Computed values

Within r²SCAN, the Sr₃BiS₄(100) surface (space group No. 139) (6.0-Å-thick slab) is found to have a density of states within about 0.2 eV of the Fermi level of 0.346 states/eV per atom.

Within GGA-PBEsol, the Y₃Ir₂AgIn₃(101̄0) surface (space group No. 189) (13.1-Å-thick slab) (remark: doubtful) is found to have a density of states within about 0.2 eV of the Fermi level of 0.571 states/eV per atom.